At the r²SCAN level, Ti in an interstitial position in diamond (carbon) (remark: the spin is unsure; a lower state may be missing) shows a local magnetic moment on the Ti atom in charge state -1, within its PAW sphere of 0.27 μ_B.

At the r²SCAN level, a Ti atom occupying a La lattice site in A-lanthanum(III) oxide (remark: the spin is unsure) shows a local magnetic moment on the Ti atom in charge state -2, within its PAW sphere of 0.84 μ_B and a local magnetic moment on the Ti atom in charge state -4, within its PAW sphere of 0.32 μ_B.

According to r²SCAN, Ti in an interstitial position in ordered Sc0.125Al0.875N (Cm, monoclinic) (alloy with ordered site occupancies) (remark: the spin is unsure; a lower state may be missing) has a local magnetic moment on the Ti atom in charge state +3, within its PAW sphere of 0.80 μ_B, a local magnetic moment on the Ti atom in charge state +2, within its PAW sphere of 1.43 μ_B, a local magnetic moment on the Ti atom in charge state +1, within its PAW sphere of 1.85 μ_B, a local magnetic moment on the Ti atom in charge state -1, within its PAW sphere of 0.49 μ_B and a local magnetic moment on the Ti atom in charge state -3, within its PAW sphere of 0.28 μ_B.

According to r²SCAN, Ti in an interstitial position in alpha-aluminum trifluoride (remark: the spin is unsure; a lower state may be missing) has a local magnetic moment on the Ti atom in charge state +3, within its PAW sphere of 0.93 μ_B, a local magnetic moment on the Ti atom in charge state +2, within its PAW sphere of 1.79 μ_B, a local magnetic moment on the Ti atom in charge state +1, within its PAW sphere of 2.27 μ_B, a local magnetic moment on the Ti atom in charge state 0, within its PAW sphere of 1.75 μ_B, a local magnetic moment on the Ti atom in charge state -1, within its PAW sphere of 2.12 μ_B and a local magnetic moment on the Ti atom in charge state -2, within its PAW sphere of 1.55 μ_B.

At the r²SCAN level, a Ti atom occupying a W lattice site in WO3 (tungstic oxide) (P2_1/c, monoclinic) (remark: this charge state isn't settled) shows a local magnetic moment on the Ti atom in charge state +1, within its PAW sphere of -0.03 μ_B.

At the r²SCAN level, Ti in an interstitial position in Ta3N5 (tritantalum pentanitride) (Cmcm, orthorhombic) (remark: the spin is unsure; a lower state may be missing) shows a local magnetic moment on the Ti atom in charge state +2, within its PAW sphere of 1.10 μ_B and a local magnetic moment on the Ti atom in charge state +1, within its PAW sphere of 0.59 μ_B.